DFT results

According to r2SCAN+rVV10, Ti dopant on the Al sublattice at the (21-30)-plane 180° domain wall in wurtzite AlN (an IDB* with a kink every 2½ cells, whose step moves those kinks, charge +1, one defect per 82 Å² of wall) has a shortest titanium bond at the most stable domain-wall position of 1.89 angstrom, a Bader charge on Ti at the lowest-energy domain-wall site of 2.05 e, a shortest bond distance around Ti in the more stable domain of 1.91 angstrom and an AIM charge of Ti (Bader partitioning) in the domain of lowest energy of 2.05 e.